Within DFT (r2SCAN), the (10-11) surface plane of Ge2O6Sn (P321) is found to have a surface energy of 1.56 J/m².

Within r2SCAN+U, Cs2Ni2W3O12 (cesium nickel tungsten oxide) (C2/m) is found to have a volume of 15.6 Å³ per atom.

Within DFT (PBEsol), La4InS3 (lanthanum indium sulfide) (Pm-3m) is found to have a net magnetic moment of 0.00 μB per atom.

BaSeO3 (barium selenite) (Cc) was studied in DD-RSH-CAM with spin-orbit coupling, where its calculated band gap equals 5.73 eV.